Q: What does PBE0-D3(BJ)//ωB97X-D3(BJ) give for the WCl4(thf)⁺ + O⁻ ion-pair channel in electron collisions with gas-phase WOCl4(thf) (thf: tetrahydrofuran) (remark: not checked against measurements)?
A: The reaction threshold energy from thermochemistry at 0 K is 11.60 eV.